Compound & Space group & System & Functional & Remark & ΔHf [eV/atom] \\
\hline
TiMoCN & R3m, rhombohedral & - & PET-OMat-S (machine-learned potential) & - & -0.76 \\
spinel magnesium indium oxide & Fd-3m, cubic & - & DFT-PBEsol & - & -1.97 \\
PtAuPd₂Zn₄ & Pmmm, orthorhombic & - & RPBE & doubtful: it includes the strain energy of another functional's geometry & -0.42 \\
MoPtS₄ & P-6m2, hexagonal & - & PBE+D3(BJ) & - & -0.39 \\
Hf₄MoTa₅Si₆ & P3, trigonal & - & PET-OMAD-S (machine-learned potential) & - & -0.67 \\
antiperovskite Sc₃SnC & - & - & DFT-PBEsol & - & -0.86 \\
ordered In₀.₂₅Ga₀.₇₅N & P3m1, trigonal & - & DFT-r2SCAN & - & -0.45 \\
PbCuSe2 & P4/mmm & - & DFT-r2SCAN & - & -0.15 \\
stannite Cu₂HgSnSe₄ & - & - & DFT-PBEsol & - & -0.26 \\
ordered HfNiGe₀.₅Si₁.₅ & Pm, monoclinic & - & WC & doubtful: it includes the strain energy of another functional's geometry & -0.42 \\
Cs2PbCl3I3 & R3m & - & DFT-PBE & - & -1.35 \\
cubic perovskite lead zirconate & - & starting symmetry: Pmmm & DFT-PBEsol & - & -2.49 \\